HSE06 on r2SCAN geometries predicts that an H on metal at an O vacancy holding one H (charge -1; with two electrons trapped on metals) in a-InGaZnO4 obtained at a quenching rate of 270 K ps⁻¹ (remark: such values missed their lab check, which had only other elements; a learned potential made the glass; most sites may ionize in a larger cell; some sites aren't minima in HSE06; most sites include a lasting rearrangement of the glass; most sites are probably less stable than at charge +1) has a size of the quadrupole coupling C_Q of ²H (mean over the 4 sites where it's bonded to 1 In and 1 Ga) of 0.074 MHz.